DFT (r2SCAN) predicts that monoclinic La6Rh3Au in P21/m has an incompressibility of 46 GPa. the study of a defect (r2SCAN, against HSE06's band edges) gives the point defect Ag_i in cubic ordered In1.5Ga0.5O3 in Ia-3 a formation energy of the defect with the Fermi level at mid-gap, under growth conditions that favour it of 2.15 eV and a ΔEf of the interstitial (EF at mid-gap, μ of the pure element) of 2.15 eV. DFT (r2SCAN) predicts that the (11-20) surface of Zn2Ga2O5 in R3m has an electron affinity (semilocal DFT) of 4.46 eV and a semilocal ionization energy of 6.17 eV. r2SCANh gives Mg15In8SnP8N32 in P1 a volume of 11.9 Å³ per atom. DFT (r2SCAN) gives tetragonal RbLaFe4As4 in P4/mmm a calculated VBM–CBM gap of 0.00 eV. DFT (r2SCAN) predicts that tetragonal CaTi3N4 in I4/mmm has an incompressibility of 238 GPa. DFT (r2SCAN) gives trigonal CuHf6N4(01-13) in P-3m1 a surface energy γ of 1.72 J m⁻². r2SCAN, against HSE06's band edges predicts that a vanadium-on-aluminum substitution in Rh2O3(II)-type alumina has a donor transition level below the conduction band minimum of 4.46 eV, an EA − EV of 4.96 eV and a deepest defect level measured from the nearest band edge of 3.03 eV. DFT (r2SCAN) predicts that orthorhombic Ta5B6 in Cmmm has an E_form of -0.85 eV atom⁻¹. DFT (r2SCAN) gives the (110) surface of NaLuTi2O6 in Pmn21 a surface energy γ of 1.30 J m⁻². r2SCAN+rVV10 gives WC-type ZrSe in P-6m2 a ρ of 7.09 g/cm^3, an E_hull (compound itself excluded from the hull) of -154 meV/atom, an E_coh of 5.93 eV atom⁻¹ and a density of states at the Fermi energy of 0.08 per eV per atom. the study of adsorption in HSE06+D4 (starting from r2SCAN's structures) predicts that the (111) surface of Ag2C3S3 in P-1 has a ΔE_ads(CO) at the HSE06-D4 level of -0.55 eV. hybrid DFT (HSE06) predicts that rhombohedral CaMnSe2 in R-3m has a calculated smallest direct gap of 2.68 eV. r2SCAN+rVV10 predicts that tetragonal AgZnGaTe3 in P-4 has a volume of 29.4 Å³ per atom. r2SCAN+U predicts that ilmenite-type NiMnO3 has a volume of 9.5 Å³ per atom. RPBE gives monoclinic FeCo6Si3(31-1) in P21/m (remark: relaxed again to an a axis 7% longer than its try's) a DFT (RPBE) adsorption energy for O* of -0.46 eV. hybrid DFT (HSE06) gives Gd2AgO4 in Cmce a calculated smallest direct gap of 1.53 eV. r2SCAN+rVV10 predicts that calcite-type gallium borate(10-14) has a VBM depth below vacuum of 7.79 eV. DFT (r2SCAN) predicts that tetragonal TaRh4Zn3 in P4/mmm has an incompressibility of 215 GPa. hybrid DFT (HSE06) gives Na2Y2B2TeO10 in P21/c a calculated smallest direct gap of 5.09 eV. DFT (r2SCAN) predicts that Y2NbC2 in C2/c has a ρ of 5.60 g/cm^3, an E_hull (compound itself excluded from the hull) of -14 meV/atom, an E_coh of 6.52 eV atom⁻¹ and a density of states at the Fermi energy of 0.41 per eV per atom. r2SCAN+rVV10 predicts that tetragonal Ni5SbTe2 in I4/mmm has a Wulff shape elongation of 1, a flatness of the Wulff polyhedron of 4.01, a proportion of the equilibrium particle surface occupied by the dominant facet type of 65 %, a ⟨γ⟩_Wulff of 0.552 J m⁻², a formation energy of a 5 nm nanoparticle of -0.091 eV atom⁻¹ and a sphericity of the equilibrium crystal shape of 0.69. RPBE gives orthorhombic Gd2Tl3Sn3(001) in Pmmm (remark: on the GdSn side of (001), next to Gd and Sn) a RPBE activation energy for H2 dissociation from the gas phase of 0.74 eV and a RPBE energy of the H2 dissociation transition state relative to the gas-phase molecule and clean surface of 0.74 eV. DFT (r2SCAN) gives C15 LaIr2(111) a surface energy γ of 1.75 J m⁻². r2SCAN+rVV10 predicts that monoclinic manganese phosphorus triselenide in C2/m has a shear modulus of 17 GPa and an E-modulus of 43 GPa. DFT (r2SCAN) gives LaGeBO5 in P31 an incompressibility of 143 GPa. DFT (r2SCAN) gives monoclinic Sr5P8(131) in C2/m a surface energy γ of 0.56 J m⁻². DFT (r2SCAN) gives V4Al2CN in P-3m1 a ρ of 5.05 g/cm^3, an E_hull (compound itself excluded from the hull) of 20 meV/atom, an E_coh of 5.52 eV atom⁻¹ and a density of states at the Fermi energy of 0.56 per eV per atom. DFT (r2SCAN) gives rhombohedral HfTi2C2 in R-3m an incompressibility of 162 GPa. DFT (r2SCAN) predicts that MgPt2Ga2 in P-3m1 has a magnetization M of 0.00 μ_B/atom. DFT (r2SCAN) predicts that orthorhombic NiPd4Al in Cmmm has a ρ of 10.18 g/cm^3, an E_hull (compound itself excluded from the hull) of 6 meV/atom, an E_coh of 4.55 eV atom⁻¹ and a density of states at the Fermi energy of 0.51 per eV per atom. DFT (r2SCAN) gives rhombohedral RbIn7 in R-3m an incompressibility of 29 GPa.